We ran MS2 on WRuAl (I4mm) and found that its cell volume per atom is 14.1 A^3/atom.
When CsRbSrS2O8 (R3m) (in the CsRbSrSe2O8 lattice) is calculated with PBEsol (remark: without LO-TO splitting), the highest Γ-point phonon frequency is 1139 cm-1.